DFT results

| compound | system | functional | remark | energy of the defect at the boundary minus that of the same defect in bulk MoSi2 [eV] |
|---|---|---|---|---|
| diffusion of the pair of substitutional Al and a vacancy on Si sites along the coincidence interface of tetragonal MoSi2(110) with Ti-terminated TiN(111) | coincidence-site match of 4:9 surface cells, θ = 0.1°, TiN strain 0.9%, 0.6% | RPBE | the same calculation in r2SCAN missed its lab check; an idealized interface | -0.73 |
| diffusion of the Si vacancy along the coincidence interface of tetragonal MoSi2(110) with two sheets of graphene | lattice-matched at 4:13 surface cells with a 13.9° twist, mismatch strain of 2.1% and 1.8% taken up by graphene | rev-vdW-DF2 | the same calculation in r2SCAN missed its lab check; an idealized interface | -1.00 |